Within RPBE at r2SCAN's lattice, a pair made of an O-for-C substitution and a B-for-Si substitution in 4H-carborundum (space group P6_3mc) (4H polytype, charge state +1, point group Cs) is found to have a mean separation of the defect's boron atom from 3 neighbouring carbon atoms of 1.631 Å and a mean separation of the defect's oxygen atom from 3 neighbouring silicon atoms of 1.858 Å.